A random alloy of LaRu0.5Pt1.5 (Fd-3m) was studied in r²SCAN, where its average volume per atom equals 19.6 Å3/atom.
V$_\text{S}$ in tungstenite (tungsten disulphide) (P6$_3$/mmc, No. 194) was studied in HSE, where its total magnetic moment in charge state 0 equals 0 Bohr magnetons and its total magnetic moment in charge state -1 equals 1 Bohr magnetons.
V$_\text{Cd}$ in wurtzite cadmium(II) sulfide (P6$_3$mc, No. 186) (in the growth environment that most promotes this defect) was studied in r²SCAN+rVV10 with HSE06 band edges, where its formation energy (charge +4, Fermi level at VBM) equals 1.68 eV, its formation energy (charge +3, Fermi level at VBM) equals 1.62 eV, its formation energy (charge +2, Fermi level at VBM) equals 1.44 eV, its formation energy (charge +1, Fermi level at VBM) equals 2.31 eV, its formation energy (charge 0, Fermi level at VBM) equals 2.72 eV and its formation energy (charge -1, Fermi level at VBM) equals 3.40 eV.
Within r²SCAN+U, a (10$\bar{1}$0)-oriented surface of cobalt(II) carbonate (CoCO$_3$) (R$\bar{3}$c, No. 167) (O-terminated, with CoCO beneath, from the bulk band edges) is found to have a conduction band minimum below the vacuum level of 3.60 eV.
Within HSE, a (110)-oriented surface of Sr$_3$In$_2$P$_4$ (Pnnm, No. 58) (P-terminated, with In, Sr and P beneath, from the bulk band edges) is found to have a conduction band minimum below the vacuum level of 3.22 eV.
P$_\text{Al}$ in Ca$_3$AlP$_3$ (Pnma, No. 62) was studied in r²SCAN with HSE06 band edges, where its number of unpaired electrons in the +2 charge state equals 0.00, its number of unpaired electrons in the +1 charge state equals 1, its number of unpaired electrons in the 0 charge state equals 0.00, its number of unpaired electrons in the -1 charge state equals 1 and its number of unpaired electrons in the -2 charge state equals 0.00.
Within r²SCAN, the (110) surface of Sc2MgGa2 (P4/mbm) (ending in half a plane of Mg over Sc) is found to have a vertical relaxation of surface magnesium (negative towards the centre of the slab) of -0.04 Å.
A random alloy of Ge0.938Pb0.062Se (Pnma) was studied in HSE, where its energy gap E$_g$ from the VBM to the CB valley at k ≈ (0, 0.38, 0) equals 1.47 eV, its energy gap E$_g$ from the VBM to the CB valley at k ≈ (0, 0.31, 0.23) equals 1.56 eV, its energy gap to the conduction band edge at the zone-boundary point k = (0, 0.5, 0) equals 1.70 eV and its energy gap E$_g$ from the VBM to the CB valley at k ≈ (0, 0, 0.32) equals 1.82 eV.
Within HSE, Sb on Mo's site in alpha-MoO3 (Pnma) is found to have an acceptor ionization energy (0/-) of 2.31 eV and a (0/-) defect level below the bottom of the conduction band of 1.23 eV.
Zr on Si's site next to a vacancy of Si in alpha-quartz SiO2 (P3221) was studied in r²SCAN (remark: Zr_Si–v_Si(-4) can rearrange into a lower defect; Zr_Si–v_Si(-4) has rearranged away from the named sites; Zr_Si–v_Si(-4) may not be converged; Zr_Si–v_Si can rearrange into a lower defect), where its metastable (3-/4-) defect level above the top of the valence band equals 4.96 eV.
Within HSE, a V$_\text{O}$-V$_\text{Ge}$ pair in tetragonal germanium oxide (remark: v_Ge–v_O can rearrange into a lower defect) is found to have a (-/2-) defect level above the top of the valence band of 1.56 eV and a (-/2-) defect level below the bottom of the conduction band of 2.18 eV.
Within HSE, Ba vacancy in Ba4La3F17 (P1) (site 1a at 0.04 0.63 0.79) (remark: further charges may be stable) is found to have a (-/2-) defect level above the top of the valence band of 1.34 eV and a (-/2-) defect level below the bottom of the conduction band of 6.93 eV.
The (131) surface of Ni5Ge3 (C2/c) (ending in Ni10Ge6 over Ge) was studied in r²SCAN, where its surface energy σ equals 1.47 J m-2.
A (11$\bar{2}$0)-oriented surface of SrAlSiH (P3m1, No. 156) (SrAlSiH-terminated, with SrAlSiH beneath, from the bulk band edges) was studied in HSE, where its conduction band minimum below the vacuum level equals 3.14 eV.
Te on Sb's site in CaAgSb (Pnma) was studied in HSE (remark: further charges may be stable), where its (+/0) defect level above the top of the valence band equals 0.40 eV and its donor ionization energy (+/0) equals 0.02 eV.
H$_\text{i}$ in perovskite calcium tin oxide was studied in DD-RSH-CAM, where its (+/0) defect level above the top of the valence band equals 5.47 eV and its donor ionization energy (+/0) equals 0.02 eV.